Computed values

| Compound | Symmetry | Theory | Result |
|---|---|---|---|
| SrNiSn2 | Cmcm | r²SCAN+rVV10 | magnetic moment per atom 0.00 Bohr magnetons per atom |
| Tl2HfTe3 | P21/m | Boltzmann equation in r²SCAN | coherence fraction κ_C/(κ_P + κ_C) at 300 K from r2SCAN BTE calculations 20.37 %; highest-to-lowest directional ratio of lattice thermal conductivity κ_l at 300 K obtained by solving the BTE with r2SCAN force constants 2.63; minimum over directions of the lattice thermal conductivity κ_l at 300 K from r2SCAN Boltzmann transport 0.28 W/(m K); average phonon broadening relative to mode frequency at 300 K from the BTE with the r2SCAN functional 4.57 %; average lattice thermal conductivity at 300 K (r2SCAN) 0.444 W/(m K) |
| Mg9V10O24 | P-1 | r²SCAN+U | largest local moment 1.56 μB; volume magnetization μ_0M 0.00 T; magnetic energy difference ΔE = E_other − E_FM (lowest-energy other order) -24 meV per magnetic atom |
| N3SO2F (fluorosulfonyl azide) | P212121 | at 0 K, r²SCAN+rVV10 | largest clamped electro-optic coefficient 1.64 pm/V; maximum clamped electro-optic figure of merit n³r 5.8 pm/V; maximum clamped electro-optic figure of merit n³r/ε (ε along the field) 2.24 pm/V |